With MACE-MPA-0 (machine-learned potential), we obtain for Co<sub>2</sub>Ge<sub>3</sub> (C2/c) a polycrystalline shear modulus in the Voigt-Reuss-Hill approximation of 50.97 GPa, an isotropic Young's modulus in the Voigt–Reuss–Hill (VRH) scheme of 132.4 GPa, a ν (Hill average) of 0.299, a speed of sound (longitudinal, polycrystalline) of 4.861 km/s, a transverse acoustic velocity v<sub>T</sub> in polycrystalline form of 2.603 km/s and a Debye temperature from elastic constants of 352.3 K. With PET-OMat-S (machine-learned potential), we obtain for Sn<sub>2</sub>Al<sub>2</sub>GaRhSc<sub>3</sub> (Amm2) a polycrystalline shear modulus in the Voigt-Reuss-Hill approximation of 45.13 GPa, an isotropic Young's modulus in the Voigt–Reuss–Hill (VRH) scheme of 114.7 GPa, a ν (Hill average) of 0.270, a speed of sound (longitudinal, polycrystalline) of 5.075 km/s, a transverse acoustic velocity v<sub>T</sub> in polycrystalline form of 2.848 km/s and a Debye temperature from elastic constants of 348.4 K.